Simulation summary

| Crystal | Case | Method | Remark | N 1s BE (vs. E_vac of the adsorbate-free surface, one-point calibration to experiment) [eV] | N 1s relative binding energy (substrate line set to zero) [eV] |
|---|---|---|---|---|---|
| bare β-Si3N4(0001) | surface N atom (bonded to 2 Si, and to Ta of the adsorbate; level with the adsorbate-free surface's top heavy atom) beside intact adsorbed Ta(NMe2)5, coverage 0.67 per nm² | PBEsol ΔSCF on r2SCAN+rVV10 geometries | its lab check passed, but had no case like this; the surface is metastable, as it has a lower form; at best metastable, as a reacted form is lower | 402.77 | -0.05 |